First-principles data

Formula	Space group	Method	Result
niobium zinc carbide Nb2ZnC	P63/mmc, no. 194	r2SCAN meta-GGA	absorption of a small sphere in water (400 to 700 nm) 12 μm²/μm³; absorption of a small sphere in water (700 to 1350 nm) 4.6 μm²/μm³
Nb2Pd3 intermetallic	I4/mmm, no. 139	r2SCAN meta-GGA	nearest neighbours (Nb–Pd) 2.79 Å; nearest neighbours (Pd–Pd) 2.82 Å
Y2H2S	P-3m1, no. 164	r2SCAN meta-GGA	unscreened plasma energy of free electrons 3.55 eV; least unscreened plasma energy over polarisations 3.28 eV; lowest plasmon 14.22 eV; sunlight absorbed by an opaque piece 55 %; daylight through a 10 nm film 45 %; width of hyperbolic range 0.00 eV
Sc4CuC2S	P-6m2, no. 187	r2SCAN meta-GGA	resistivity times mean free path along worst axis 112 ×10⁻¹⁶ Ω m²